Computed values

crystal; space group; case; functional; result
Sc5GeBi2; Pnma; -; r2SCAN; "average net Bader charge per Sc atom 1.25 e; average net Bader charge per Ge atom -2.42 e; average net Bader charge per Bi atom -1.91 e"
La4Sb3Se; P2/c, No. 13; -; r2SCAN+rVV10; theoretical bandgap energy 0.00 eV
MoCoRbCl6; C2, No. 5; -; r2SCAN+U+rVV10 shifted to the HSE06 gap; "refractive index in the long-wavelength limit 1.78; electronic dielectric constant 3.16; n(589 nm) 1.82; zero-frequency electronic birefringence Δn(0) 0.032; birefringence Δn at 589 nm 0.039; Abbe number (ν_d) 27"
Fe5Ca2B4; Fmmm, No. 69; -; r2SCAN; ΔH_f -0.14 eV per atom
Zr4Sc2Ge3C3; C2/c, No. 15; -; r2SCAN; "Sc 3d PDOS per atom integrated over occupied states 1.8; Zr 4d PDOS per atom integrated over occupied states 2.9; Ge 4s PDOS per atom integrated over occupied states 1.5; mean energy of the filled germanium 4s states measured from the Fermi level -8.43 eV; Ge 4p PDOS per atom integrated over occupied states 2.9; mean energy of the filled germanium 4p states measured from the Fermi level -2.53 eV"
CuMgSe2O8; P2_1/c, No. 14; -; r2SCAN; C46 2.1 GPa
UCu2Ba2Te5; C2/m, No. 12; -; r2SCAN+rVV10; "average Bader volume of Ba 28.1 Å^3; average Bader volume of Cu 16.0 Å^3; average Bader volume of U 22.5 Å^3; average Bader volume of Te 40.1 Å^3"
FeTeSe; Pmn2_1, No. 31; -; r2SCAN; "plasma frequency ω_p 2.14 eV; square root of the mean-square Fermi velocity 3.61 ×10⁵ m/s; ρ·λ 43.8 ×10⁻¹⁶ Ω m²; minimum plasma frequency 1.75 eV; largest principal plasma frequency 2.46 eV; ρ_0λ along the best axis 34.4 ×10⁻¹⁶ Ω m²"
SnAgTeS4; Imma, No. 74; -; r2SCAN; "Ag 4d PDOS at E_F (states/eV/Ag atom) 0.040; Sn 5s PDOS at E_F (states/eV/Sn atom) 0.62; Sn 5p PDOS at E_F (states/eV/Sn atom) 0.026; Te 5s PDOS at E_F (states/eV/Te atom) 0.002; Te 5p PDOS at E_F (states/eV/Te atom) 0.24; S 3p PDOS at E_F (states/eV/S atom) 0.31"
Sr2CoWO6; P21/c; -; r2SCAN+U; conduction-band effective mass 2.80 m0
Be2CeLiH8; P-3, No. 147; -; r2SCAN shifted to the HSE06 gap; "refractive index in the long-wavelength limit 1.84; electronic dielectric constant 3.38; n(589 nm) 1.88; zero-frequency electronic birefringence Δn(0) 0.016; birefringence Δn at 589 nm 0.025; Abbe number (ν_d) 30"
ordered Ba0.25Sr0.75ZrSe3; Pm, No. 6; -; r2SCAN+rVV10; "average net Bader charge per Ba atom 1.44 e; average net Bader charge per Sr atom 1.53 e; average net Bader charge per Zr atom 2.05 e; average net Bader charge per Se atom -1.19 e"
Fe4VTa5; P4/mmm, No. 123; -; r2SCAN; net spin moment 0.25 μB/atom
Sr2Sc2Sn2O; I4/mmm; -; r2SCAN; "Sc quadrupolar coupling constant C_Q (absolute value) 5.07 MHz; frequency of the uppermost Sc NQR line 1.01 MHz; tin electric field gradient (V_zz) -0.15 ×10²¹ V/m²; Sn-site field-gradient asymmetry parameter 0.00; oxygen electric field gradient (V_zz) -1.14 ×10²¹ V/m²; O-site field-gradient asymmetry parameter 0.00"
Co3Cr; Pmmn, No. 59; -; r2SCAN; "imaginary part of the dielectric constant due to interband transitions at 0.5 eV 82; imaginary part of the dielectric constant due to interband transitions at 0.75 eV 40; imaginary part of the dielectric constant due to interband transitions at 1 eV 38; imaginary part of the dielectric constant due to interband transitions at 1.25 eV 54; imaginary part of the dielectric constant due to interband transitions at 1.5 eV 52; imaginary part of the dielectric constant due to interband transitions at 2 eV 41"
TiRu2Si; P4/mmm, No. 123; recoil-free γ-ray resonance absorption by ruthenium-99; r2SCAN; "isomeric shift of ruthenium referred to Ru metal -0.31 mm/s; ruthenium nuclear quadrupole coupling e²Qq -0.27 mm/s; ruthenium electric field gradient (V_zz) -3.48 ×10²¹ V/m²; Ru-site field-gradient asymmetry parameter 0.54"